Calculated properties

Sr2ZrTeO6 [R-3] was studied in an independent-particle absorption spectrum (r²SCAN, shifted to HSE06's gap), where its Δn(589 nm) equals 0.013, its index of refraction n for 589 nm light equals 2.38 and its theoretical offset of the absorption edge above E<sub>g</sub> equals 0.09 eV. Zn4SbBr5 [Pmm2] was studied in an independent-particle absorption spectrum (r²SCAN+rVV10, shifted to HSE06's gap), where its Δn(589 nm) equals 0.032, its index of refraction n for 589 nm light equals 2.25 and its theoretical offset of the absorption edge above E<sub>g</sub> equals 1.88 eV. Within an independent-particle absorption spectrum (r²SCAN, shifted to HSE06's gap), InNbO<sub>3</sub> [I4<sub>1</sub>md] is found to have a Δn(589 nm) of 0.172, an index of refraction n for 589 nm light of 2.75 and a theoretical offset of the absorption edge above E<sub>g</sub> of 0.55 eV. Within an independent-particle absorption spectrum (r²SCAN+rVV10, shifted to HSE06's gap), Ca4SbCl5 [C2/m] is found to have a Δn(589 nm) of 0.087, an index of refraction n for 589 nm light of 2.07 and a theoretical offset of the absorption edge above E<sub>g</sub> of 0.04 eV. RbBr<sub>2</sub>Cl [Pnma] was studied in an independent-particle absorption spectrum (r²SCAN+rVV10, shifted to HSE06's gap), where its Δn(589 nm) equals 0.834, its index of refraction n for 589 nm light equals 2.14 and its theoretical offset of the absorption edge above E<sub>g</sub> equals 0.06 eV. Within an independent-particle absorption spectrum (r²SCAN+rVV10, shifted to HSE06's gap), ZnP5S3 [P-1] is found to have a Δn(589 nm) of 0.541, an index of refraction n for 589 nm light of 2.79 and a theoretical offset of the absorption edge above E<sub>g</sub> of 0.06 eV. Within an independent-particle absorption spectrum (r²SCAN+rVV10, shifted to HSE06's gap), tungsten oxytetrabromide [I4] is found to have a Δn(589 nm) of 1.301, an index of refraction n for 589 nm light of 3.56 and a theoretical offset of the absorption edge above E<sub>g</sub> of 0.00 eV. gallium monoxide [Cmc2<sub>1</sub>] was studied in an independent-particle absorption spectrum (r²SCAN+rVV10, shifted to HSE06's gap), where its Δn(589 nm) equals 0.233, its index of refraction n for 589 nm light equals 2.03 and its theoretical offset of the absorption edge above E<sub>g</sub> equals 0.02 eV. Within an independent-particle absorption spectrum (r²SCAN, shifted to HSE06's gap), AgScS2 [Pnma] is found to have a Δn(589 nm) of 0.114, an index of refraction n for 589 nm light of 2.94 and a theoretical offset of the absorption edge above E<sub>g</sub> of 0.33 eV. Na<sub>2</sub>PdC<sub>2</sub> [P-3m1] was studied in an independent-particle absorption spectrum (r²SCAN+rVV10, shifted to HSE06's gap), where its Δn(589 nm) equals 1.278, its index of refraction n for 589 nm light equals 3.44 and its theoretical offset of the absorption edge above E<sub>g</sub> equals 0.47 eV. monoclinic lanthanum disulfide was studied in an independent-particle absorption spectrum (r²SCAN+rVV10, shifted to HSE06's gap), where its Δn(589 nm) equals 0.482, its index of refraction n for 589 nm light equals 3.01 and its theoretical offset of the absorption edge above E<sub>g</sub> equals 1.43 eV. Ba<sub>3</sub>Hf<sub>2</sub>O<sub>7</sub> [I4/mmm] was studied in an independent-particle absorption spectrum (r²SCAN, shifted to HSE06's gap), where its Δn(589 nm) equals 0.025, its index of refraction n for 589 nm light equals 2.02 and its theoretical offset of the absorption edge above E<sub>g</sub> equals 0.16 eV.